According to DFT-PBE, tetragonal AsEuGaRu2 (I4mm, tetragonal) (biaxially strained by +1.5% in the (001) plane) has an a-axis length of 4.367 Å, a c of 10.02 Å, a ρ_calc of 8.673 g/cm^3, a mean NN distance of 2.618 Å, a shortest Ru–neighbor distance in the first coordination shell of 2.430 Å and a longest Ru–X distance (X = first-shell neighbor) of 2.491 Å.

According to DFT-PBE, monoclinic ordered Al0.25In0.75P0.25As0.75 (Pm, monoclinic) (P = 4.5 GPa) has an a-axis length of 5.852 Å, a b lattice parameter of 4.152 Å, a c of 8.299 Å, a ρ_calc of 5.165 g/cm^3, a mean NN distance of 2.479 Å and a shortest P–neighbor distance in the first coordination shell of 2.347 Å.

Experiment gives unstrained SiO2 (phase not stated) a density of 2.66 g/cm³ (specific gravity). According to DFT-r2SCAN, SiO2 (I4/mmm) (+1.5% biaxial strain in the (001) plane) has an a-axis length of 9.075 Å, a c of 5.163 Å, a ρ_calc of 1.877 g/cm^3, a mean NN distance of 1.609 Å, a shortest O–neighbor distance in the first coordination shell of 1.605 Å and a longest O–X distance (X = first-shell neighbor) of 1.617 Å.

According to PBE+U, RbCoP3O9 (P-6c2) has an a-axis length of 6.812 Å and a c of 9.972 Å.